Calculated properties

We ran transition-state theory on r2SCAN+rVV10 on the reaction O-H* + Ru(PhEt)(Et-chd) → O-Ru(PhEt)(Et-chd·H)* (Ru(PhEt)(Et-chd) = (1-ethyl-1,4-cyclohexadiene)(ethylbenzene)ruthenium) at a full inhibitor layer of trimethoxy(propyl)silane (bound by Si(nPr)(OMe)3 + H* → SiC5H13O2* + CH4O; 2.8 per nm²), less one molecule per cell, on amorphous SiO2 film surface with an areal OH density of 4.1/nm² (1.45 nm² cell, gas at 10 Pa) (remark: not checked against measurements; from a constrained structure, not a true saddle; one patch of a glass that a learned potential made; the slab has a lower form; with estimated vibrations) and found that its Arrhenius activation energy of the reaction from the adsorbed state (250 °C) is 2.34 eV, its log10 of the prefactor of the reaction from the adsorbed state in s⁻¹ (250 °C) is 13.0, its log10 of the rate constant of the reaction from the adsorbed state in s⁻¹ (250 °C) is -9.6, its log10 of the reverse rate constant in s⁻¹ (250 °C) is 1.7 and its log10 of the forward rate per site in s⁻¹, ignoring the reverse reaction (250 °C) is -15.7.

We ran transition-state theory on rev-vdW-DF2//r2SCAN+rVV10 on the reaction C3H9Si* + H2 → C3H10Si + H* at a full inhibitor layer of (dimethylamino)trimethylsilane (bound by SiMe3(NMe2) + H* → SiC3H9* + C2H7N; 2.0 per nm²) on β-Si3N4(0001) with 6.0 OH and 6.0 NH per nm² (1.50 nm² cell, gas at 10 Pa) (remark: r2SCAN+rVV10 missed its lab check on layers' densities and losses; the slab has a lower form) and found that its Arrhenius activation energy of the reaction from the adsorbed state (250 °C) is 2.53 eV, its log10 of the rate constant of the reaction from the adsorbed state in s⁻¹ (250 °C) is -15.0, its log10 of the reverse rate constant in s⁻¹ (250 °C) is -1.9 and its log10 of the reaction probability per collision (250 °C) is -27.1.